formula  system  functional  remark  free energy of reaction ΔGr (T = 25 °C) [kJ/mol]  electronic energy difference ΔEel (products minus reactants) [kJ/mol]
reaction of Hf(NH2)3(NHHf(NH2)3) with H2O in water to yield Hf(NH2)4 and Hf(OH)(NH2)3  in pure water, 1 M undissociated molecules, continuum solvation only  ωB97M-V/SMD//B3LYP-D4  checked against only a few measurements  -55.7  -48.3